compound, space group, functional, result
iridarsenite (iridium diarsenide), -, r²SCAN, field gradient Vzz (Ir) 17.4 ×10²¹ V/m²; field gradient's asymmetry (Ir) 0.65; quadrupole coupling size (Ir) 343 MHz; highest NQR line (Ir) 183 MHz
Zn3Au2NiHf3, "P-62m, No. 189", r²SCAN, field gradient Vzz (Hf) 8.89 ×10²¹ V/m²; field gradient's asymmetry (Hf) 0.32; quadrupole coupling size (Hf) 724 MHz; highest NQR line (Hf) 154 MHz
Cu4AuAl, C2/m, r²SCAN, field gradient Vzz (Au) 5.19 ×10²¹ V/m²; field gradient's asymmetry (Au) 0.64; quadrupole coupling size (Au) 68.7 MHz; highest NQR line (Au) 36.6 MHz
IrYbGe, "Pnma, No. 62", r²SCAN, field gradient Vzz (Ir) -8.57 ×10²¹ V/m²; field gradient's asymmetry (Ir) 0.86; quadrupole coupling size (Ir) 169 MHz; highest NQR line (Ir) 94.3 MHz